Q: What does HSE06 give for the Ta–Mg complex (Ta_Hf–Mg_Hf) in ferroelectric orthorhombic HfO2 (charge -2, spin 1/2, about C1 symmetry, nucleus: Hf with 7 O at 1.98 to 2.27 Å, 3.88 Å from the atom with the most spin) (remark: hardly checked against measurements for such a metal; the electron may be partly the host's own; the isotropic part lacks core polarization)?
A: The ¹⁷⁷Hf Fermi contact hyperfine interaction is 6.10 MHz and the dipolar ¹⁷⁷Hf hyperfine coupling constant T (A∥ = a_iso + 2T) is 0.49 MHz.